Calculated properties

We ran r2SCAN+rVV10, against HSE06's band edges on a H_i center in germanium diiodide (GeI2) (No. 166) and found that its defect's deepest level, from the nearer band edge is 1.10 eV, its defect's donor level, below the conduction-band bottom is 1.49 eV, its defect's acceptor level, above the valence-band top is 1.10 eV and its formation energy of interstitial H⁺ at the valence-band top is 0.83 eV.

When Sr16Sc15GaO40 (No. 8) is calculated with HSE06, the calculated least direct gap is 5.52 eV and the calculated band gap with spin-orbit coupling is 5.40 eV.